compound & system & theory & remark & FS energy vs. lone neutral passivated center and HF(g) [eV] \\
\hline
SiO₂ layer on Si₀.₅Ge₀.₅(001) strained to match silicon in-plane & Si dangling bond (backed by two Si and one Ge, a centre of the Pb family) near the interface, 0.9 Å into the Si0.5Ge0.5 from interface 1, total charge 0, reaction: Si-H + HF → Si-F + H2 & r2SCAN & one path at one site in one model; the products have a lower arrangement; not checked against measurements & -0.81 \\